DFT results

DFT-r2SCAN gives FeCoSi4 [R-3m] a CIELAB chroma C*_ab of 24, a L* of 68, a redness (a*) of 18, a b* value of 15, a minimum ħω_p over polarizations of 4.28 eV and a ratio of the second-largest to the largest principal plasma energy of 0.86. DFT-r2SCAN predicts that Mn₃Pt [#194] has a CIELAB chroma C*_ab of 1, a L* of 78, a redness (a*) of 1, a b* value of -1, a minimum ħω_p over polarizations of 2.95 eV and a ratio of the second-largest to the largest principal plasma energy of 0.73.